Calculated properties

rev-vdW-DF2 run on CH₃C(O)₂CHC(CH₃)O_ads on molybdenum (321) (remark: some starts fell apart, so it may be short-lived) finished: minimum adsorbate–surface O–Mo distance = 2.09 Å, longest C–C bond in the adsorbed species = 1.52 Å, r_max(C–O), adsorbate-internal bonds = 1.46 Å